First-principles data

Q³ α-cristobalite SiO2(101) surface (4.9 SiOH nm⁻²), band of the twist of CH2 bonded to two C (the higher in wavenumber of 2 such; one mode per cell) at the reacting site after the step O-H* + Ir(MeCp)(chd) → O-Ir(chd)* + MeCpH (chd = 1,3-cyclohexadiene), 1.6 nm² cell; r2SCAN+rVV10 (remark: not checked against measurements; the product may have lower forms); integrated IR absorption intensity per cell, polarised along the surface normal 0.2 km/mol